Compound & Space group & Case & expt. & Functional & Remark & Result \\
\hline
K$_{2}$H$_{6}$PbO$_{6}$ & R-3, No. 148 & - & - & HSE06 & - & computed smallest direct gap 3.792 eV \\
SnGe3S2Se2 & R3m & -0.5% biaxial strain in the (0001) plane & - & PBEsol & - & energy relative to the unstrained cell 0.342 meV/atom; mean in-plane stress, positive in tension -0.502 GPa \\
zircon-type HfSiO$_{4}$ & - & - & HfSiO4 (amorphous): band gap 6.0 eV & TASK & - & computed band gap 6.87 eV \\
Ta$_{2}$WCu & Fm-3m, No. 225 & - & - & r2SCAN & - & formation energy 0.11 eV per atom \\
Ba$_{2}$AlNbO$_{6}$ & P4/mmm, No. 123 & - & - & MACE-MPA-0 (machine-learned potential) & - & bulk modulus 144 GPa \\
BeCd$_{2}$Te$_{3}$ & P3m1, No. 156 & - & - & r2SCAN & - & formation energy -0.45 eV per atom \\
ordered AlP$_{0.75}$As$_{0.25}$ & R-3m, No. 166 & - & - & r2SCAN & - & lattice constant a 3.592 Å; lattice constant c 35.67 Å; density 3.446 g/cm³; mean distance to the nearest neighbour 2.523 Å \\
Na$_{2}$YAuI$_{5}$Br & P1, No. 1 & - & - & PBEsol & - & lowest optical phonon at the zone centre (negative if imaginary) 25.04 cm⁻¹; mean electronic relative permittivity 4.303; long-wavelength refractive index (mean over directions) 2.075 \\
CaRuO4 & I41/a & - & - & MACE-MPA-0 (machine-learned potential) & - & lowest optical phonon at the zone centre (negative if imaginary) 74.34 cm⁻¹ \\
SrIn2P2 & R-3m & - & - & PBEsol+D3 & doubtful: the gap is so narrow that the bands may be crossed or inverted & computed smallest direct gap 0.078 eV \\
CsLiZnS$_{2}$ & I-4m2, No. 119 & - & - & PBEsol+D3(BJ) & - & highest zone-centre vibration of the computed cell 468.0 cm⁻¹ \\
WMoN & Imma, No. 74 & - & - & r2SCAN & - & density of states within about 0.2 eV of the Fermi level 0.487 states/eV per atom; Drude plasma energy (mean over directions) 4.966 eV; resistivity times mean free path, ρλ (mean over directions) 10.21 10⁻¹⁶ Ω m² \\